First-principles data

Cd2SnSe4 (I-42m) | r2SCAN | lattice constant a: 6.104 Å | lattice constant c: 11.28 Å | density: 5.213 g/cm³ | mean distance to the nearest neighbour: 2.581 Å | mean distance from Se to its 3 nearest neighbours: 2.624 Å
KLuO2 (P63/mmc) | HSE06 | lattice constant a: 3.383 Å | lattice constant c: 12.41 Å | density: 6.646 g/cm³ | mean distance to the nearest neighbour: 2.388 Å | shortest distance from Lu to its first shell of neighbours: 2.261 Å | longest distance from Lu to its first shell of neighbours: 2.261 Å
tetragonal ordered LaOBr0.5I0.5 (No. 99) | r2SCAN+D3(BJ) | lattice constant a: 4.131 Å | lattice constant c: 8.422 Å | density: 5.968 g/cm³ | mean distance to the nearest neighbour: 2.716 Å | mean distance from La to its 4 nearest neighbours: 2.388 Å
orthorhombic ordered In0.5Ga0.5As0.25Sb0.75 (No. 25), -1% biaxial strain parallel to (100) | r2SCAN | lattice constant a: 4.424 Å | lattice constant b: 4.372 Å | lattice constant c: 12.38 Å | density: 5.612 g/cm³ | mean distance to the nearest neighbour: 2.644 Å | shortest distance from Ga to its first shell of neighbours: 2.555 Å